Task: estimate the HSE06 hybrid DFT result for CdZn2Te3 (Cc, monoclinic).
Answer: valence band complexity factor Nv*K* from HSE06 1.6, smallest eigenvalue of the HSE06 hole effective mass tensor 0.47 m0, mh* in the heaviest direction (HSE06) 0.51 m0, minimum vertical separation between the two highest valence bands near the VBM (HSE06) 0.01 eV, assured hole complexity factor calculated with the HSE06 hybrid functional 1.6 and assured m*_DOS,h (HSE06) 0.68 m0